Co diffusion along the Σ7 (21-30)[0001] symmetric tilt grain boundary in hcp Ru | DFT (r2SCAN) (remark: this method missed its lab check) | segregation energy referenced to the solute's lowest-energy site in bulk Ru (negative values favor segregation) -0.58 eV
H diffusion along the coincidence interface of Ru(0001) with TiN(001), 16:11 supercell match, relative rotation 4.3°, with the strain (3.1% and -0.2%) applied to TiN | RPBE (remark: the same calculation in r2SCAN missed its lab check; an idealized interface) | segregation energy referenced to the solute's lowest-energy site in bulk Ru (negative values favor segregation) -0.13 eV
Al diffusion along the coincidence interface of Ru(0001) with O-terminated α-quartz SiO2(0001), 13:4 supercell match, relative rotation 13.9°, with the strain (-0.9% and -0.9%) applied to SiO2 | DFT (PBEsol) (remark: the same calculation in r2SCAN missed its lab check; an idealized interface) | segregation energy referenced to the solute's lowest-energy site in bulk Ru (negative values favor segregation) -2.70 eV